Calculations on the reaction Ru(tmm)(CO)3 → Ru(tmm)(CO)2* + CO (Ru(tmm)(CO)3 = tricarbonyl(trimethylenemethane)ruthenium) at a full inhibitor layer of CF3COOH (bound by CF3COOH + OH* → C2O2F3* + H2O; 3.4 per nm²), less one molecule per cell, on amorphous SiO2 with 4.1 OH per nm² (1.45 nm² cell, gas at 10 Pa) with transition-state theory on HSE06-D3(BJ)//r²SCAN+rVV10 (remark: not checked against measurements; an unconfirmed saddle; one patch of a glass that a learned potential made; the slab has a lower form; with estimated vibrations) yield a log10 of the net rate per site in s⁻¹ at 150 °C, ignoring competing reactions of -18.5, a log10 of the net rate per site in s⁻¹ at 250 °C, ignoring competing reactions of -15.3 and a log10 of the net rate per site in s⁻¹ at 350 °C, ignoring competing reactions of -13.1.
Calculations on an O atom (bonded to 3 In and 1 Zn; 3.87 Å from the defect) at interstitial H (charge -1; as a hydroxyl; nearest metals Zn at 2.4 Å, Zn at 2.4 Å, Zn at 2.5 Å, In at 2.7 Å and In at 3.0 Å) in non-crystalline In-Zn oxide of metal composition In:Zn = 1:1 with HSE06 on r²SCAN geometries (remark: such values missed their lab check; a learned potential made the glass; it may ionize in a larger cell; metals trap two of the electrons, and in HSE06 such forms are almost never as stable as charge +1) yield a C_Q(¹⁷O) of 3.25 MHz.